- FeSb [P6₃/mmc]: GGA-PBE (remark: doubtful) net moment 0.65 μB per atom
- AlB₃N₃P [Cm]: GFN1-xTB (tight binding) lowest optical phonon at the zone centre (negative if imaginary) 46.69 cm⁻¹
- Ag₅FI₄ [I4/mmm]: PET-MAD-S 1.6 (machine-learned potential) volume 27.9 Å³ per atom
- ordered WS₁.₅Se₀.₅, two-dimensional crystal, in-plane strain: +1%, biaxial: GGA-PBE mean distance to the nearest neighbour 2.445 Å, height between the outermost atoms 3.279 Å, shortest distance from W to its first shell of neighbours 2.418 Å, longest distance from W to its first shell of neighbours 2.554 Å
- ScBa₂TaO₆ [P4/mmm], P4/mmm ordering, 67% unlike pairs: PW91 energy relative to the Pmm2 order -34.85 meV/atom
- ZrSiSe₄ [P4̄m2]: PET-OMat-S (machine-learned potential) volume 23.6 Å³ per atom
- HfZr3O8 [R-3m]: GGA-PBE (remark: doubtful: it includes the strain energy of another functional's geometry) energy of formation -3.41 eV per atom
- Hf2Zr3TaN6 [P3m1], -4.5% biaxial strain in the (0001) plane, other dimensions held: SevenNet-l3i5 (machine-learned potential) energy relative to the unstrained cell 104.4 meV/atom, mean in-plane stress, positive in tension -34.91 GPa